TaVC2 (P4/mmm, tetragonal) by SevenNet-l3i5 (machine-learned potential) -> lowest Γ-point phonon frequency excluding acoustic modes (imaginary reported as negative) 113.0 1/cm
AlGaInSb3 (P3m1, trigonal) by DFT (PBEsol) -> lowest Γ-point phonon frequency excluding acoustic modes (imaginary reported as negative) 33.56 1/cm
AlGaCo2 (P4/mmm, tetragonal), +1.6% (100) biaxial strain by PET-MAD-S 1.6 (machine-learned potential) -> lowest Γ-point phonon frequency excluding acoustic modes (imaginary reported as negative) 187.5 1/cm
trigonal Te (P3121) by DFT (PBEsol) -> lowest Γ-point phonon frequency excluding acoustic modes (imaginary reported as negative) 80.02 1/cm
PtRuNa4Sb4 (C2/m, monoclinic) by DFT (PBE) -> lowest Γ-point phonon frequency excluding acoustic modes (imaginary reported as negative) 38.14 1/cm
AlB2 (aluminum diboride) (P6/mmm, hexagonal) by r2SCAN meta-GGA -> lowest Γ-point phonon frequency excluding acoustic modes (imaginary reported as negative) 305.1 1/cm
MgCuP (P-62m) by DFT (PBE) -> lowest Γ-point phonon frequency excluding acoustic modes (imaginary reported as negative) 83.33 1/cm
AlLaH6 (R-3m, rhombohedral), +1% (0001) biaxial strain by DFT (PBE) -> lowest Γ-point phonon frequency excluding acoustic modes (imaginary reported as negative) -39.62 1/cm